First-principles data

LAK on r2SCAN geometries gives the 102 O atoms in amorphous In-Ga-Zn oxide (In:Ga:Zn = 1:4:1) (defect-free, quenched sample 3) (remark: such values missed their lab check; a learned potential made the glass) a mean abs(C_Q) of O-17 over all sites of 4.38 MHz, a magnitude of the ¹⁷O quadrupole coupling constant C_Q averaged over the 83 atoms with 3 metal nearest neighbors of 4.71 MHz and a magnitude of the ¹⁷O quadrupole coupling constant C_Q averaged over the 19 atoms with 4 metal nearest neighbors of 2.94 MHz.

LAK on r2SCAN geometries predicts that the 108 O atoms in amorphous In-Ga oxide (In:Ga = 3:1) (defect-free, quenched sample 7) (remark: such values missed their lab check; a learned potential made the glass) has a mean abs(C_Q) of O-17 over all sites of 3.30 MHz, a magnitude of the ¹⁷O quadrupole coupling constant C_Q averaged over the 46 atoms with 3 metal nearest neighbors of 4.40 MHz and a magnitude of the ¹⁷O quadrupole coupling constant C_Q averaged over the 61 atoms with 4 metal nearest neighbors of 2.48 MHz.

r2SCAN with semicore states predicts that the 96 O atoms in amorphous oxide of In and Zn in the atomic ratio 2:1 (no defects, quench #5) (remark: such values missed their lab check; a learned potential made the glass) has a mean abs(C_Q) of O-17 over all sites of 2.74 MHz, a magnitude of the ¹⁷O quadrupole coupling constant C_Q averaged over the 19 atoms with 3 metal nearest neighbors of 4.46 MHz, a magnitude of the ¹⁷O quadrupole coupling constant C_Q averaged over the 74 atoms with 4 metal nearest neighbors of 2.31 MHz and a magnitude of the ¹⁷O quadrupole coupling constant C_Q averaged over the 3 atoms with 5 metal nearest neighbors of 2.48 MHz.

r²SCAN predicts that amorphous InGaZnO4 (cooled at 3 K/ps) (defect-free) (remark: such values missed their lab check; a learned potential made the glass) has a ¹⁷O C_Q magnitude averaged over sites and over 8 quenched models of 3.64 MHz, a minimum over 8 quenched structures of the average absolute quadrupolar coupling C_Q for ¹⁷O of 3.33 MHz, a largest site-averaged ¹⁷O C_Q magnitude among 8 quenched models of 3.84 MHz, a sample-to-sample 1σ of the mean ¹⁷O quadrupolar coupling strength C_Q, 8 quenched samples of 0.15 MHz, a mean size of the quadrupole coupling C_Q of ⁶⁷Zn, mean over 8 quenched samples of 21.6 MHz and a mean size of the quadrupole coupling C_Q of ⁶⁷Zn, lowest of 8 quenched samples of 20.6 MHz.

LAK on r2SCAN geometries gives the 98 O atoms in amorphous InGaZnO_x (In/Ga/Zn molar ratio 3/1/1) (no defects, quench #7) (remark: such values missed their lab check; a learned potential made the glass) a mean abs(C_Q) of O-17 over all sites of 3.12 MHz, a magnitude of the ¹⁷O quadrupole coupling constant C_Q averaged over the 35 atoms with 3 metal nearest neighbors of 4.49 MHz and a magnitude of the ¹⁷O quadrupole coupling constant C_Q averaged over the 62 atoms with 4 metal nearest neighbors of 2.37 MHz.